Q: What does DFT-PBEsol give for LuYNi₄Si₄ (space group C2/m, #12) (under biaxial strain of -0.75% in the (001) plane)?
A: The density of states within about 0.2 eV of the Fermi level is 0.592 states/eV per atom, the energy relative to the unstrained cell is 1.517 meV/atom and the mean in-plane stress, positive in tension is -2.284 GPa.

Task: estimate the rev-vdW-DF2 result for MoVTe₂Se₂ (space group P3m1, #156) (under biaxial strain of +1.5% in the (0001) plane).
Answer: density of states within about 0.2 eV of the Fermi level 0.299 states/eV per atom, spin polarisation near the Fermi level -45.50 %, largest spin moment on one atom 0.790 μB, energy relative to the unstrained cell 5.011 meV/atom and mean in-plane stress, positive in tension 2.274 GPa

Task: estimate the PBE+D3(BJ) result for 1T-TiSe₂ (under biaxial strain of +1% in the (0001) plane).
Answer: density of states within about 0.2 eV of the Fermi level 0.310 states/eV per atom, mean Fermi velocity 3.966 10⁵ m/s, energy relative to the unstrained cell 1.384 meV/atom and mean in-plane stress, positive in tension 1.332 GPa

Task: estimate the DFT (LDA) result for a 2D sheet of HfSnSe₂Te₂.
Answer: density of states within about 0.2 eV of the Fermi level 0.272 states/eV per atom